Computed values

Crystal & Space group & System & Functional & Result & measured \\
\hline
Sn3CoHf2 & Cmmm & - & DFT-PBEsol & B0 100 GPa & - \\
TlLi3 & Fm-3m & biaxial ε∥ = +0.5%, (111) plane & DFT-PBEsol & lowest optical-branch frequency at the BZ center (negative for an imaginary mode) 183.6 cm^-1 & - \\
Y2Ir2Zn & Immm & - & DFT-r2SCAN & formation enthalpy -0.85 eV per atom & - \\
hexagonal zinc sulphide & - & at 4 gigapascals & DFT-r2SCAN & Tr(κL)/3 at 300 K 44.73 W m-1 K-1; phonon thermal conductivity κph in the plane normal to c at 300 K 44.79 W m-1 K-1; lattice thermal conductivity κL along c at 300 K 44.61 W m-1 K-1; average lattice thermal conductivity of the isotopically pure crystal at 300 K 52.09 W m-1 K-1 & ZnS (phase not stated) at ambient pressure: thermal conductivity = 26.5 W/(m K) (273 K); ZnS (wurtzite, P63mc) at ambient pressure: thermal conductivity = 27 W/(m K) (in the basal plane); ZnS (zincblende, F-43m) at ambient pressure: thermal conductivity = 0.264 W/(cm K) (273 K) \\
Al3In4PAs6 & R3m & - & DFT-r2SCAN & V/N 25.6 Å^3/atom & - \\
Ta3AlC2 & P63/mmc & +1% uniaxial strain along [1-100] & N12 & DOS within ~0.4 eV of EF 0.211 states/eV per atom & - \\
Zn4NbTi & F-43m & - & MACE-MPA-0 (machine-learned potential) & lowest optical-branch frequency at the BZ center (negative for an imaginary mode) 93.90 cm^-1 & - \\
Ga3AlPAs3 & Pmm2 & +1.5% biaxial strain in the (001) plane & DFT (LDA) & elastic strain energy 3.610 meV/atom; average in-plane stress (σxx + σyy)/2 (tensile > 0) 1.764 GPa & - \\